Formula; Symmetry; Theory; 6d-projected electron count per Np site in the occupied bands; 5f-projected electron count per Np site in the occupied bands; Normalized first moment of the occupied Np 5f projected density of states about the VBM [eV]; 3p-projected electron count per Cl site in the occupied bands; Normalized first moment of the occupied Cl 3p projected density of states about the VBM [eV]
PbInNpCl6; P-31c, trigonal; r2SCAN+U; 1.6; 4.2; -0.36; 5.4; -3.26